Q: What does PBE0-D3(BJ) give for the gas-phase reaction Ti(NMe2)4(AsH3) → Ti(NMe2)4 + AsH3 (remark: a ligand is only loosely held)?
A: The interatomic distance from titanium to the arsenic atom of the leaving ligand in the reactant is 4.036 Å, the total Wiberg-Mayer bond order to the leaving ligand is 0.00, the Σq_Bader over the atoms of the leaving ligand, reactant state is 0.00 e and the bond snapping energy (electronic, unrelaxed fragments) is 23 kJ mol⁻¹.